First-principles data

Task: estimate the r²SCAN result for hexagonal PuGaSn [P6/mmm] ((1+1) SL).
Answer: formation energy per atom -0.4 eV/atom

Task: estimate the rev-vdW-DF2 result for monoclinic HfZrTi$_2$Te$_8$ [P2$_1$/m] ((2+2) SL).
Answer: atomic volume 28 Å³/atom

Q: What does GGA-PBEsol give for 2H-CuGaO$_2$?
A: The formation energy per atom is -1.4 eV/atom.

Q: What does DFT-LDA give for orthorhombic V$_{10}$PtRh [Pmmm] ((1+1) SL) (remark: doubtful: it includes the strain energy of another functional's geometry)?
A: The formation energy per atom is -0.3 eV/atom.

Q: What does r²SCAN give for orthorhombic TiWRu$_6$Al$_4$ [Pmmm] ((1+1) SL)?
A: The average bond length from W to its 8 closest atoms is 2.606 angstrom.

Task: estimate the r²SCAN result for rhombohedral Ta$_4$Nb$_2$Mo$_3$W$_3$ [R$\bar{3}$m] ((2+2) SL).
Answer: formation energy per atom 0.0 eV/atom

Q: What does GGA-PBEsol give for rhombohedral Ti$_2$In$_2$N [R$\bar{3}$m]?
A: The computed E$_{gap}$ is 0.0 eV.

Task: estimate the PBEsol+DMFT result for NbAlCo4 [F-43m] (1 + 1 superlattice).
Answer: largest screened d-shell local moment in the paramagnetic phase 0.236 μ_B, largest equal-time local magnetic moment of any d shell 1.742 μ_B and m*/m$_{band}$ 1.442

Q: What does RPA@r2SCAN give for orthorhombic NbGeO$_4$ [Cmmm] ((1+1) SL)?
A: The formation energy per atom is -2.2 eV/atom.

Task: estimate the PET-OMat-S (machine-learned potential) result for tetragonal Co$_4$LiGaGe$_2$ [P4/mmm] ((1+1) SL).
Answer: shear modulus (VRH average) 67.45 GPa, polycrystalline Young's modulus (Hill) 177.3 GPa, Poisson's ratio (Voigt–Reuss–Hill average) 0.314, longitudinal wave velocity of the polycrystalline aggregate 5.500 km/s, v$_t$ (polycrystal) 2.864 km/s and θ$_D$ from elastic constants 422.1 K

Task: estimate the HSE06+D3 result for Ga4TeSeS2 [P3m1] (2 + 2 superlattice).
Answer: computed E$_{gap}$ 1.1 eV

Q: What does DD-r2SCANH give for trigonal Bi$_2$Se$_2$ICl [P3m1] ((1+1) SL)?
A: The computed E$_{gap}$ is 1.7 eV.